DFT results

K$_{3}$TeH (Pm-3m, #221), Bi substituting for Te (Bi$_\text{Te}$), 1 in every 8 substituted by HSE06 (remark: doubtful: differences from other cells or methods may come from unequal k-meshes, smearings or other settings) -> largest spin moment on one atom 0.341 μB
LaTiGe$_{3}$ (P6$_{3}$/mmc, #194), neutral vacant La site (Va$_\text{La}$), 30-atom supercell, elemental reference states by HSE06 (remark: doubtful: it includes the strain energy of another functional's geometry) -> formation energy 4.6 eV
Pd6AgBi (P4/mmm) by r2SCAN+SOC -> density of states within about 0.4 eV of the Fermi level 0.730 states/eV per atom
InGa2Sb3 (Cmc21) by TASK -> mean electron effective mass 0.03 electron masses
Zr$_{3}$RhCu$_{2}$Al$_{3}$ (P-62m, #189) by MACE-MPA-0 (machine-learned potential) -> shear modulus (Hill average) 53.05 GPa, Young's modulus (Hill average) 137.6 GPa, elastic constant C11 172.1 GPa, elastic constant C12 69.52 GPa, elastic constant C13 94.06 GPa, elastic constant C33 158.1 GPa
Sc5As4Se (I4/m), (110) surface, 12.1 Å film by r2SCAN+D3(BJ)-ATM -> work function 3.8 eV
BaAuZn2Si (I4mm), (100) surface, 6.6 Å film by PBEsol -> calculated band gap 0.0 eV
Tl$_{5}$BiTe$_{4}$ (C2/m, #12) by PET-MAD-S 1.6 (machine-learned potential) -> volume 37 Å³ per atom
Fe$_{2}$Co$_{3}$Ir$_{7}$ (Cmmm, #65) by PET-OMat-S (machine-learned potential) -> transverse speed of sound in a polycrystal 2.856 km/s, elastic Debye temperature 398.4 K
TiW$_{2}$MoAl$_{12}$ (Pmm2, #25), neutral vacant W site (Va$_\text{W}$) (site 2 of 2), 32-site supercell by r2SCAN+SOC -> density of states within about 0.4 eV of the Fermi level 0.316 states/eV per atom
Cd$_{4}$Zn$_{3}$Te$_{7}$ (R3m, #160), Tl substituting for Cd (Tl$_\text{Cd}$) (site 1 of 4), 1 in every 12 substituted by r2SCAN+D4 (remark: doubtful) -> net spin moment of the cell 0.335 μB, largest spin moment on one atom 0.059 μB
Ti2RuAu (P4/mmm), Ta substituting for Ti, 1 in 16 by HISS -> density of states within about 0.4 eV of the Fermi level 0.477 states/eV per atom
permingeatite (Cu$_{3}$SbSe$_{4}$), Mo substituting for Sb (Mo$_\text{Sb}$), 1 in every 4 substituted by r2SCAN -> lattice constant a 5.648 Å, lattice constant c 11.20 Å, mean distance from the doped site to its 4 nearest neighbours 2.386 Å, change in volume per atom -1.420 %
Co3CuS8 (R-3), Te substituting for S (next to 3 Co and 1 S), 1 in 16 by AM05 (remark: doubtful: it includes the strain energy of another functional's geometry) -> substitution energy 0.6 eV
Hg3ZrS2Cl6 (P21/c), neutral Cl-on-S antisite, 48-atom cell, from the pure elements by HSE06 (remark: doubtful: it includes the strain energy of another functional's geometry) -> formation energy 1.2 eV
Hf$_{3}$Ge (P1, #1), neutral vacant Ge site (Va$_\text{Ge}$), 32-site supercell by PBEsol -> density of states within about 0.4 eV of the Fermi level 0.927 states/eV per atom
La2Cu2Ga (P4/mbm), Ge substituting for Ga, 1 in 6 by HSE12 -> density of states within about 0.4 eV of the Fermi level 0.491 states/eV per atom
ScPtIn$_{2}$ (I4/mmm, #139) by LDA (remark: doubtful) -> density of states within about 0.2 eV of the Fermi level 0.534 states/eV per atom
SnGe$_{11}$ (C222, #21) by PBEsol -> density of states within about 0.4 eV of the Fermi level 0.055 states/eV per atom
Nb2Te (C2/m) by r2SCAN -> lattice constant a 14.71 Å, lattice constant b 3.561 Å, lattice constant c 9.593 Å, density 8.287 g/cm³, mean distance to the nearest neighbour 2.812 Å, β of the conventional cell 91.97 °
MgGa$_{2}$Se$_{3}$Te (C2, #5) by LDA -> formation energy -0.7 eV per atom
Pt2CuAl (Pmmm) by optB88-vdW -> volume 14 Å³ per atom
Ge$_{3}$Si$_{5}$ (I-42m, #121) by HSE06 -> calculated widest gap near the Fermi level 1.109 eV, calculated gap between filled and empty levels 1.109 eV
GeBrAt (P3m1, #156), Te substituting for At (Te$_\text{At}$), 1 in every 9 substituted by rVV10 -> substitution energy 1.2 eV
Y$_{3}$PtIn$_{5}$ (P-62m, #189), (10-10) surface plane, t$_{film}$ = 6.4 Å by HSEsol (remark: doubtful) -> density of states within about 0.2 eV of the Fermi level 0.673 states/eV per atom
InGa$_{6}$As$_{7}$ (I-4m2, #119), neutral vacant As site (Va$_\text{As}$) (site 2 of 4), 28-site supercell by AM05 -> calculated gap between filled and empty levels 0.000 eV
Ag5Al (Cmmm), (010) surface, 18.1 Å film by HISS -> calculated band gap 0.0 eV
SrRhCoSi$_{2}$ (I-4m2, #119) by HSE06 -> density of states within about 0.4 eV of the Fermi level 0.237 states/eV per atom
Hf5N4 (I4/m), (100) surface, 10.6 Å film by r2SCAN -> work function 2.8 eV
Ga2Al4N3As3 (P3m1), neutral As-on-N antisite (next to 4 Al), 36-atom cell by PBEsol -> density of states within about 0.4 eV of the Fermi level 0.126 states/eV per atom
CaAg$_{2}$In$_{5}$ (Immm, #71), Li substituting for Ag (Li$_\text{Ag}$), 1 in every 6 substituted by PBEsol -> substitution energy -0.3 eV
TiNb6Ga (Amm2), Hf substituting for Ti, 1 in 4 by SevenNet-l3i5 (machine-learned potential) -> substitution energy 0.1 eV